Computed values

Q: What does G₀W₀@HSE06 (with r2SCAN's spin-orbit coupling added) give for GeSi3O8 [P3221] (start: HSE06)?
A: The least direct gap by G0W0 from HSE06 with spin-orbit coupling is 9.36 eV and the excess of the least direct gap over the band gap by G0W0 from HSE06 with spin-orbit coupling is 0.05 eV.